[HISS] near-interface C dangling bond with three Si neighbours in SiO2 on the polar 4H-SiC surfaces, 0.8 Å into the 4H-SiC from interface 2, the C face, (000-1), of 4H-SiC against SiO2, total charge -1, reaction: C-H + H in a bond of the channel → bare C + H2 (remark: one path at one site in one model; the bonds that change differ from those named; only one step of a longer route, starting from an intermediate; the same calculation in HSE06 missed its lab check): energy of the initial state relative to the neutral dangling bond alone, H2 in the gas and an electron at the conduction edge of 4H-SiC = -2.97 eV